We ran r²SCAN ΔSCF on an O atom (neighbours Ga at 1.83 Å (which has 4 O), Zn at 2.05 Å (5 O), Zn at 2.20 Å (5 O), In at 2.27 Å (6 O); 3.55 Å from the defect) at an O vacancy (charge +2; the missing O was bonded to 1 In, 2 Ga and 1 Zn; nearest metals In at 2.4 Å, Ga at 2.5 Å, Zn at 2.5 Å, Ga at 2.7 Å and Ga at 3.3 Å) in amorphous InGaZnO4 of low density (5.53 g/cm³) (remark: not checked against measurements; a learned potential made the glass; without the cell's charged background, about 0.2 eV higher per unit of positive charge) and found that its O 1s binding energy relative to the average for oxygen in the defect-free film is 0.09 eV.